The (0001) facet of PtAg [R3̄m, rhombohedral] (t_film = 9.4 Å) was studied in r²SCAN, where its surface energy per unit area equals 1.08 J/m^2.

The (0 1 0) facet of CaNbBi₂O₈ [Cmmm, orthorhombic] (t_film = 7.1 Å) was studied in HSE12 (remark: doubtful: it includes the strain energy of another functional's geometry), where its surface energy per unit area equals 0.45 J/m^2.

The (101̄0) facet of Sc₂Rh₄ZnSn [R3̄m, rhombohedral] (t_film = 5.1 Å) was studied in r2SCAN+rVV10, where its surface energy per unit area equals 2.18 J/m^2.

Within GGA-PBEsol, the (1 0 0) facet of Sn₅Se₅S [C2/m, monoclinic] (t_film = 12.2 Å) is found to have a surface energy per unit area of 0.55 J/m^2.

Within N12-SX, the (1 0 0) facet of KLi₂F₃ [I4/mmm, tetragonal] (t_film = 3.8 Å) (remark: doubtful: it includes the strain energy of another functional's geometry) is found to have a surface energy per unit area of 0.44 J/m^2.

Within SOGGA, the (112̄0) facet of CsYCdBr₆ [P312, trigonal] (t_film = 10.7 Å) (remark: doubtful: it includes the strain energy of another functional's geometry) is found to have a surface energy per unit area of 0.17 J/m^2.

The (1 1 0) facet of Zr₂Pt₂GaBi [I4̄2d, tetragonal] (t_film = 6.7 Å) was studied in PET-OMat-S (machine-learned potential), where its surface energy per unit area equals 1.42 J/m^2.

Within GGA-PBEsol, the (010) surface of Ca3Pt4Si2 [C2/m] (6.4 Å film) is found to have a surface energy per unit area of 1.22 J/m^2.

The (0 1 0) facet of Rb₃LaCl₆ [C2/m, monoclinic] (t_film = 16.0 Å) was studied in AM05 (remark: doubtful: it includes the strain energy of another functional's geometry), where its surface energy per unit area equals 0.13 J/m^2.

The (100) surface of SrRuSn3 [I4mm] (4.8 Å film) was studied in HSE06 (remark: doubtful: it includes the strain energy of another functional's geometry), where its surface energy per unit area equals 0.82 J/m^2.

Within MACE-MPA-0 (machine-learned potential), the (1 1 0) facet of SrCa₂Zn₃ [P4/mmm, tetragonal] (t_film = 5.2 Å) is found to have a surface energy per unit area of 0.51 J/m^2.

The (112̄0) facet of Hf₃ZrBi₂As₂ [P3m1, trigonal] (t_film = 7.8 Å) was studied in WC (remark: doubtful: it includes the strain energy of another functional's geometry), where its surface energy per unit area equals 1.50 J/m^2.